Ca3Sn2O7 [Cmc21], Na on Ca's site by the study of a defect (r2SCAN, along one configuration coordinate) → defect's Huang-Rhys factor 22.5, room-temperature width of the acceptor's emission band 0.66 eV
Li4MgZn2S5 [#115], substitutional phosphorus on the sulfur site (P(S)) by the study of a defect (r2SCAN, along one configuration coordinate) → defect's Huang-Rhys factor 15.0
AlPaCl8 [#82], substitutional sulfur on the chlorine site (S(Cl)) by the study of a defect (r2SCAN+rVV10, along one configuration coordinate) → defect's Huang-Rhys factor 25.1
Mg3CrN4 [I-42m], Li on Mg's site by the study of a defect (r2SCAN+rVV10, along one configuration coordinate) → defect's Huang-Rhys factor 5.9
chalcopyrite CuGaS2, substitutional nickel on the copper site (Ni(Cu)) by the study of a defect (r2SCAN, along one configuration coordinate) → defect's Huang-Rhys factor 6.0, room-temperature width of the acceptor's emission band 0.23 eV
BeSe [#186], substitutional arsenic on the selenium site (As(Se)) by the study of a defect (r2SCAN+rVV10, along one configuration coordinate) → defect's Huang-Rhys factor 7.4, room-temperature width of the acceptor's emission band 0.42 eV
Li7Ba6Cu3MgGe4Si2S24 [P1], P on S's site by the study of a defect (r2SCAN, along one configuration coordinate) → defect's Huang-Rhys factor 9.4
Mg2ZnTe3 [#9], substitutional antimony on the tellurium site (Sb(Te)) by the study of a defect (r2SCAN+rVV10, along one configuration coordinate) → defect's Huang-Rhys factor 13.4, room-temperature width of the acceptor's emission band 0.33 eV
Cs2PdSi5Se4S8 [I4/mcm], P on S's site by the study of a defect (r2SCAN, along one configuration coordinate) → defect's Huang-Rhys factor 7.4
Ag2CdSnSe3S [#8], substitutional palladium on the silver site (Pd(Ag)) by the study of a defect (r2SCAN+rVV10, along one configuration coordinate) → defect's Huang-Rhys factor 9.2, room-temperature width of the acceptor's emission band 0.23 eV
Sc2SeS2 [#71], substitutional phosphorus on the sulfur site (P(S)) by the study of a defect (r2SCAN, along one configuration coordinate) → defect's Huang-Rhys factor 13.5, room-temperature width of the acceptor's emission band 0.39 eV
RbZn3GaS5 [#5], substitutional phosphorus on the sulfur site (P(S)) by the study of a defect (r2SCAN, along one configuration coordinate) → defect's Huang-Rhys factor 13.1
Mg2Ga2Te2S3 [#164], substitutional lithium on the magnesium site (Li(Mg)) by the study of a defect (r2SCAN+rVV10, along one configuration coordinate) → defect's Huang-Rhys factor 17.9, room-temperature width of the acceptor's emission band 0.42 eV
LiBa3SiTe4I3 [#173], substitutional antimony on the tellurium site (Sb(Te)) by the study of a defect (r2SCAN, along one configuration coordinate) → defect's Huang-Rhys factor 15.6
Zn2Ga2O5 [#160], substitutional nitrogen on the oxygen site (N(O)) by the study of a defect (r2SCAN, along one configuration coordinate) → defect's Huang-Rhys factor 15.8, room-temperature width of the acceptor's emission band 0.55 eV
CuGaCOCl4 [#2], substitutional sulfur on the chlorine site (S(Cl)) by the study of a defect (r2SCAN+rVV10, along one configuration coordinate) → defect's Huang-Rhys factor 10.9